First-principles data

cubic perovskite CaCsH$_3$ | vdW-DF | compression modulus 22 GPa
φ-AgIn2 in I4/mcm, Na substituting for Ag, 25% Na | HSE12s | electronic DOS in a window of about ±0.4 eV centered on the Fermi energy 0.344 states/eV per atom
Sc$_3$S$_2$ in R$\bar{3}$m | HSE06 (remark: doubtful: it includes the strain energy of another functional's geometry) | ΔH$_f$ -1.65 eV per atom
InSe in R$\bar{3}$m | GW (G0W0@r²SCAN) | theoretical band gap 1.33 eV [observed: InSe (phase not stated): band gap 1.2 eV]
GaAu$_2$BaGe(100) surface in P4/nmm, 9.2 Å thick film | r2SCAN | avg. NN distance r$_{NN}$ 2.777 angstrom | distance between the top and bottom atomic planes of the slab 7.084 angstrom | separation of the closest pair of atoms 2.542 angstrom
Zn$_2$CaRb$_2$S$_4$ in C2/m, neutral vacant S site (Va$_\text{S}$) (3-fold site), 36-atom host supercell | GW (G0W0@HSE06) | theoretical widest DOS gap near the Fermi level E$_F$ 3.444 eV | theoretical HOMO-LUMO energy gap ΔE$_{HL}$ 3.444 eV
Zr$_4$CN$_3$ in P$\bar{3}$m1 | HSE12 | electronic DOS in a window of about ±0.2 eV centered on the Fermi energy 0.202 states/eV per atom
SrBaO$_2$(11$\bar{2}$0) surface in P$\bar{6}$m2, 9.1 Å thick film | LDA | VBM depth below vacuum 2.46 eV
Pd$_3$Mo(10$\bar{1}$0) surface in R$\bar{3}$m, 7.9 Å thick film | PBEsol | surface formation energy 2.23 J/m^2
Cu$_4$Ag$_5$ in I4/mmm | MACE-MPA-0 (machine-learned potential) | volume 15.4 Å³ per atom
Ti4RhPd in P4/mmm, neutral Ti vacancy (next to 1 Pd, 4 Rh and 9 Ti), 54-atom cell, from the pure elements | MACE-MPA-0 (machine-learned potential) | E$_f$ 2.93 eV
InMoO$_4$(001) surface in P2$_1$/c, 3.6 Å thick film | PBEsol+DMFT | largest screened d-shell local moment in the paramagnetic phase 0.835 Bohr magnetons | largest instantaneous d-shell moment m$_{inst}$ 1.638 Bohr magnetons